According to DFT (PBEsol), the (100) face of RbAuS<sub>2</sub> (space group Cmcm) (t<sub>film</sub> = 11.4 Å) has a γ<sub>surf</sub> of 0.17 J/m2.
According to DFT (PBEsol), neutral Cu on the Mg site (Cu<sub>Mg</sub>) in Mg<sub>2</sub>Cu<sub>5</sub>Ga<sub>4</sub> (space group Fmmm) (33 atoms per supercell, pure elements as reference) has a defect formation enthalpy ΔH<sub>f</sub> of 0.85 eV.
At the HSE06+D3(BJ) level, Ag<sub>2</sub>BC<sub>11</sub>F<sub>10</sub> (space group Cm) (dopants far apart) shows a calculated widest DOS gap near the Fermi level E<sub>F</sub> of 2.052 eV, a calculated E<sub>LUMO</sub> − E<sub>HOMO</sub> of 1.020 eV, a total magnetic moment per cell of 2 μ_B and a highest spin magnetic moment among all atomic sites of 0.196 μ_B.
At the r2SCAN meta-GGA level, Cu<sub>2</sub>ZnSiO<sub>4</sub> (space group C2/m) shows an electron band mass of 0.54 m0.